According to PET-OMAD-S (machine-learned potential), MgZn5S3Te3 in P3m1 has a formation energy per atom of -0.59 eV/atom.

At the DFT-PBEsol level, Ca2PbSe3 in P-3m1 shows a formation energy per atom of -1.53 eV/atom.

According to DFT-PBEsol, Cs2PbClI4Br in I4mm has a formation energy per atom of -1.13 eV/atom.

At the DFT-PBEsol level, Rh3Pt6Zn2Cd in C2/m shows a formation energy per atom of -0.25 eV/atom.

According to PET-OMat-S (machine-learned potential), HgZn2S2Te in P3m1 has a formation energy per atom of -0.42 eV/atom.

At the r²SCAN+D3(BJ)-ATM+SOC level, CaAuAs in P-6m2 shows a formation energy per atom of -0.98 eV/atom.

At the SCAN+rVV10 level, Sn5Pb4Si3 in P3m1 shows a formation energy per atom of 0.24 eV/atom.

At the PET-MAD-S 1.6 (machine-learned potential) level, Cd3PbTe4 in Pmm2 shows a formation energy per atom of -0.49 eV/atom.

At the r²SCAN+D3(BJ)-ATM level, MgZn3STe3 in R3m shows a formation energy per atom of -0.75 eV/atom.

At the DFT (LDA) level, PdAg3 in P63/mmc shows a formation energy per atom of -0.04 eV/atom.

At the SCAN level, CsRbS in R-3m (remark: doubtful: it includes the strain energy of another functional's geometry) shows a formation energy per atom of -1.23 eV/atom.

At the hybrid DFT (HSE06) level, InAl3As2Sb2 in R3m shows a formation energy per atom of -0.36 eV/atom.

According to DFT (r2SCAN), Ta9SnPb2 in C2/m has a formation energy per atom of 0.16 eV/atom.

According to DFT-PBEsol, InAu2Bi in Pm has a formation energy per atom of -0.12 eV/atom.

According to SCAN, GaAlP2 in Pmc21 (remark: doubtful: it includes the strain energy of another functional's geometry) has a formation energy per atom of -0.60 eV/atom.

According to SevenNet-0 (machine-learned potential), TiPtGe in P-6m2 has a formation energy per atom of -0.78 eV/atom.

According to hybrid DFT (HSE06), K2AgLiTeSe in I212121 has a formation energy per atom of -1.01 eV/atom.

At the DFT-PBEsol level, La4Au3Li in P4/mmm shows a formation energy per atom of -0.53 eV/atom.

According to DFT (r2SCAN), TaNbRu4Pt2 in I4/mmm has a formation energy per atom of -0.47 eV/atom.

According to SCAN+rVV10, Mg2Cd3Se3S2 in Cm (remark: doubtful: it includes the strain energy of another functional's geometry) has a formation energy per atom of -1.04 eV/atom.

According to DFT-PBEsol, PbRuF6 in R-3 has a formation energy per atom of -1.96 eV/atom.

According to hybrid DFT (HSE06), Cs2RbRhF6 in R-3 (remark: doubtful: it includes the strain energy of another functional's geometry) has a formation energy per atom of -2.56 eV/atom.

At the rVV10 level, MgVAsO2F8 in Cm shows a formation energy per atom of -2.54 eV/atom.

At the DFT (r2SCAN) level, zirconium orthogermanate in I41/a (remark: doubtful: it includes the strain energy of another functional's geometry) shows a formation energy per atom of -2.85 eV/atom.